When a surface Ge atom (bonded to 2 Ge, and to N of the adsorbate; 0.7 Å below the adsorbate-free surface's top heavy atom) beside reacted NH (inserted into a surface Ge-Ge bond) on clean Ge(100)-p(2×2) surface with asymmetric dimers (coverage 0.78 per nm²) is calculated with r²SCAN ΔSCF on r²SCAN+rVV10 geometries (remark: a 3p hole stands in for the 3d one; other products may be lower; less sure, as electrons probably drifted into a level that the hole pulls down), the Ge 3d5/2 binding energy (referenced to the vacuum level of the adsorbate-free surface, calibrated to one measured line) is 34.31 eV, the ΔBE(Ge 3d5/2) vs. the substrate peak is 0.51 eV and the Ge 3d5/2 final-state shift vs. the substrate line is -0.04 eV.